formula & space group & case & theory & remark & result \\
\hline
LaZr2Ga2 & I4/mmm & neutral La interstitial, 25-atom cell, from the pure elements & WC & doubtful: it includes the strain energy of another functional's geometry & defect formation energy 2.6 eV \\
Sr$_5$Zn$_2$ & C2/c, monoclinic & - & PET-OMat-S (machine-learned potential) & - & ΔE$_f$ -0.1 eV atom⁻¹ \\